## Ni substitutionals on Ti sites at the (131) TB in C54 TiSi2, 1.37 solute atoms per nm², with a the shortest axis and c the longest
DFT-r2SCAN results
remark: not checked against measurements
minimum E_seg with respect to an equivalent bulk TiSi2 site (negative if bound): -0.79 eV